Simulation summary

With DFT-HSE06, we obtain for TlO₂H in R3m, #160 a computed bandgap of 1.76 eV.

With GW (G0W0 from r2SCAN), we obtain for NaLiSc2Te4 in P-3m1 (start: r²SCAN) a computed bandgap of 1.80 eV.

With DFT-HSE06, we obtain for cesium magnesium sulfide (Cs₂MgS₂) in Ibam, #72 a computed bandgap of 3.85 eV.

With DFT-HSE06, we obtain for K3Dy(AsO4)2 in P-3m1 (remark: 4f levels left out) a computed bandgap of 5.76 eV.

With DFT-HSE06, we obtain for rubidium cobalt oxide (RbCoO₂) in I4̄2d, #122 a computed bandgap of 2.84 eV.

Measurements on Sr3AlSb3 (Cmce) find a band gap of 0.7 eV. With DFT-HSE06, we obtain for strontium aluminum antimonide (Sr₃AlSb₃) in Cmce, #64 a computed bandgap of 1.03 eV.

With DFT-r2SCAN, we obtain for Th₂SiO₆ in C2/c, #15 a computed bandgap of 4.87 eV.

With DFT-HSE06, we obtain for CdCu₂Ge₃S₈ in P2, #3 a computed bandgap of 2.03 eV.